Simulation summary

GGA-PBEsol predicts that orthorhombic BaSrCuAs$_{2}$ [Cmc2$_{1}$, #36] has a first-shell Ba bond distance (max.) of 3.874 angstrom.
HSE06 predicts that monoclinic Ba$_{4}$SrAu$_{2}$S$_{7}$O [Cm, #8] ((100) biaxial strain, ε = +3%) has a first-shell Ba bond distance (max.) of 3.949 angstrom.
HSE06 predicts that BaZnTe2O7 [Ama2, no. 40] (ε_biax = -1% in the (001) plane) has a first-shell Ba bond distance (max.) of 3.002 angstrom and an ε$_{zz}$ (z normal to the (001) plane) of 0.373 %.
r²SCAN predicts that orthorhombic ordered Ba$_{0.5}$Sr$_{1.5}$CoPdN [Fmmm, #69] has a first-shell Ba bond distance (max.) of 2.828 angstrom.
GGA-PBEsol predicts that orthorhombic Ba$_{3}$Ti$_{2}$O$_{7}$ [Fmm2, #42] has a first-shell Ba bond distance (max.) of 2.892 angstrom.
r²SCAN gives orthorhombic BaSi$_{6}$N$_{8}$O [Imm2, #44] ((001) biaxial strain, ε = -1.2%) a first-shell Ba bond distance (max.) of 2.804 angstrom and an ε$_{zz}$ (z normal to the (001) plane) of 0.520 %.
HSE06 predicts that BaMgB2O5 [C2, no. 5] (ε_biax = -0.5% in the (100) plane) has a first-shell Ba bond distance (max.) of 3.062 angstrom and an ε$_{zz}$ (z normal to the (100) plane) of 0.368 %.
r²SCAN gives BaHBrCl [Pm] (-0.5% biaxial strain in the (001) plane) a first-shell Ba bond distance (max.) of 4.125 angstrom.